At the DFT-r2SCAN level, Ti3CN2 (space group Immm) ((010) biaxial strain, ε_∥ = +2.4%, ε_⊥ = 0) shows a density of states within about 0.2 eV of the Fermi level of 0.367 states/eV per atom, an energy relative to the unstrained cell of 22.18 meV/atom and a mean in-plane stress, positive in tension of 14.63 GPa.